{"compound": "bare W(110)", "system": "one impact of a neutral 15 eV Ar atom, incident along the normal, on a line that passes 0.87 Å from W at the top and 0.84 Å from W 2.1 Å below the top, slab at 0 K, depths below the host's highest atom, negative above it", "method": "r2SCAN molecular dynamics", "remark": "one trajectory, not a mean", "projectile kinetic energy at 1.3 fs [eV]": 15.02, "projectile kinetic energy at 8.9 fs [eV]": 14.98, "projectile kinetic energy at 16.6 fs [eV]": 14.77, "projectile kinetic energy at 24.4 fs [eV]": 13.76, "projectile kinetic energy at 32.9 fs [eV]": 7.66, "projectile kinetic energy at 37 fs [eV]": 3.21}
{"compound": "CCHCHCCHC* → CCHCHC* + CHC* on Rh(111) precovered with 3.0 I atoms/nm²", "system": "supercell area of 1.01 nm²", "method": "optB88-vdW//rev-vdW-DF2", "remark": "the same calculation in rev-vdW-DF2 missed its lab check on clean surfaces' barriers", "activation energy (Ea) relative to the adsorbed reactant state [eV]": 1.68, "activation barrier for the back reaction starting from separately adsorbed products [eV]": 1.41, "ETS(covered) − ETS(clean), both relative to the gas phase [eV]": 0.52}
{"compound": "H at the Σ11 (113)[1-10] symmetric tilt grain boundary of fcc Cu", "system": "Γ = 1/0.85 atoms/nm²", "method": "PBEsol", "remark": "only its sign in r2SCAN was checked against measurements", "Rice-Wang ΔW_sep per solute, most favorable free-surface site on either side of the fracture (< 0 embrittling) [eV]": -0.58}
{"compound": "amorphous Al₂O₃ with 7.2×10¹⁴ OH/cm²", "system": "reaction O-H* + WF6 → O-WF5* + HF at a full inhibitor layer of aniline (bound by aniline + OH* → C6H6N* + H2O; 4.5 per nm²), less one molecule per cell,, A = 1.11 nm², P = 10 Pa", "method": "transition-state theory on rev-vdW-DF2//r2SCAN+rVV10", "remark": "not checked against measurements; from a constrained structure, not a true saddle; one patch of a glass that a learned potential made; the slab has a lower form; the true top may be higher; with estimated vibrations", "log10 of the rate constant from the adsorbed state in s⁻¹ at 400 °C": 0.9}
{"compound": "NCCN(ads) → 2 CN(ads) on Ir(111)", "method": "harmonic transition-state theory on rev-vdW-DF2", "remark": "this method missed its lab check on barriers", "log10 k_fwd (s⁻¹) at 200 °C": 4.8, "log10 k_fwd (s⁻¹) at 300 °C": 6.2, "log10 k_fwd (s⁻¹) at 400 °C": 7.1, "log10(k_rev/s⁻¹) at 300 °C, per site at unit coverages": 1.2}
{"compound": "amorphous Si3N4 with 4.3 NH2 and 4.3 NH per nm²", "system": "reaction N-H* + HfCl4 → N-HfCl3* + HCl (first ligand exchange), 1.16 nm² supercell", "method": "rev-vdW-DF2//r2SCAN+rVV10", "remark": "not checked against measurements; its edge-sharing tetrahedra may be unusually reactive; one patch of a glass that a learned potential made", "reaction energy ΔE, separated reactants → separated products [eV]": -0.45, "ΔE_rxn from the separated reactants to the adsorbed products, prior to desorption [eV]": -0.82, "E_des (product) [eV]": 0.37}
{"compound": "amorphous Ga-Zn oxide (Ga:Zn = 1:1)", "system": "Ga atom (bonded to 4 O; 3.89 Å from the defect) at an O vacancy (charge +2; the missing O was bonded to 2 Ga and 1 Zn; nearest metals Ga at 1.9 Å, Ga at 2.0 Å, Zn at 2.2 Å, Zn at 3.1 Å and Ga at 3.2 Å)", "method": "r2SCAN", "remark": "such values missed their lab check; a learned potential made the glass", "quadrupole interaction constant C_Q of the ⁷¹Ga nucleus [MHz]": 12.3, "EFG tensor asymmetry": 0.70}
{"compound": "free-standing HfO₂ slab (parent phase: polar orthorhombic Pca21, orientation: (110), cation layers: 8)", "system": "clean slab with relaxed in-plane lattice vectors, areas from the initial (as-cut) cell, polar axis along [001]", "method": "r2SCAN+rVV10", "remark": "not checked against measurements; the k-mesh can miss a band edge", "ionization energy averaged over both surfaces [eV]": 5.97, "χ (mean of both faces) [eV]": 1.62, "computed energy band gap (counting any surface states) [eV]": 4.4}
{"compound": "the reaction N2* → 2 N* on Si-terminated MnP-type RhSi(011) (axes b < a < c)", "method": "optB88-vdW//rev-vdW-DF2", "remark": "not checked against measurements", "reaction energy at infinite separation of the adsorbed species [eV]": 1.47}
{"compound": "In- and Ta-codoped o-HfO₂ (Pca2₁), In at 12.5% and Ta at 12.5% of the cation sublattice", "system": "stress-free cell, one SQS of composition Hf₂₄In₄Ta₄O₆₄, uniform +P to -P reversal, polar ↔ spacer layers", "method": "HSE06 on r2SCAN+rVV10 geometries", "computed energy band gap (at the transition state) [eV]": 5.6}
{"compound": "silicon nitride wet-etch step in which water, aided by NH₃, cleaves the Si-N bond of the model cluster SiF₃-N(SiH₃)₂ in aqueous solution", "system": "1 M etchant, 3 more waters treated explicitly, associative channel", "method": "PBE0-D3(BJ)/SMD//B3LYP-D4", "remark": "this method missed its lab check; in ωB97M-V/SMD it lies below a neighboring minimum, so is no barrier from that side", "Gibbs energy ΔG at 25 °C of transition state 2 (2 hydrogen transfers) referenced to infinitely separated reactants [kJ mol⁻¹]": -4.1}
{"compound": "the gas-phase dissociative electron attachment e⁻ + C2F5CN → CF2CF2CN + F⁻", "system": "parent molecule: pentafluoropropionitrile", "method": "r2SCAN-D4//ωB97X-D3(BJ)", "remark": "not checked against measurements", "thermochemical threshold Eth(0 K) [eV]": 1.88}
{"compound": "TiO₂:Be (rutile, 1 Be_Ti + 1 V_O in 8 f.u.)", "system": "lowest-energy ordering found, stress-free lattice, symmetry P1, ideal rutile axes chosen so that a ≤ b, single domain, mechanically clamped response at 0 K", "method": "LDA", "remark": "the same calculation in r2SCAN+rVV10 missed its lab check; the cell is polar, so this may be a frozen ferroelectric's response; undoped rutile TiO2 comes out much too soft", "secant permittivity along c between ±1 MV/cm": 51.4, "induced polarization P_ind at E = 1 MV/cm (along c, stiffer polarity) [μC/cm²]": 4.44, "capacitive energy density on charging to 1 MV/cm along +c or −c, whichever is dielectrically stiffer [J/cm³]": 2.20, "ΔPc at 1 MV/cm (E ∥ c, softer sense) [μC/cm²]": 4.49, "stored energy density at 1 MV/cm along c (softer field polarity) [J/cm³]": 2.23}
{"compound": "the gas-phase reaction WCl6 → WCl5 + Cl", "method": "a collision-limit estimate on PBE0-D3(BJ) with Lindemann falloff", "remark": "not checked against measurements; spin-orbit coupling is treated only roughly", "log k upper limit (base 10, k in s⁻¹) at 300 °C and 100 Pa N₂": -1.7}
{"compound": "dissociation of adsorbed CH₃CCHC into adsorbed CH₂CCHC and H on Ru(10-15)", "method": "harmonic transition-state theory on r2SCAN+rVV10//rev-vdW-DF2", "remark": "the same calculation in rev-vdW-DF2 missed its lab check on barriers", "log10 k_fwd (s⁻¹) at 200 °C": 9.3, "log10 k_fwd (s⁻¹) at 300 °C": 9.8, "log10 k_fwd (s⁻¹) at 400 °C": 10.2, "log10(k_rev/s⁻¹) at 300 °C, per site at unit coverages": 7.4}
{"compound": "SiO₂(0001) α-quartz slab, initially clean with siloxane termination, following replacement of oxygen by chlorine (0.7 O nm⁻², 2 Cl for each)", "system": "reaction O(surface) + Cl2(g) → 2 Cl(surface) + 1/2 O2(g), 1.44 nm² supercell", "method": "r2SCAN+rVV10", "remark": "not checked against measurements", "average ΔE of reaction over the coverage range from zero to the present coverage [eV]": 0.85}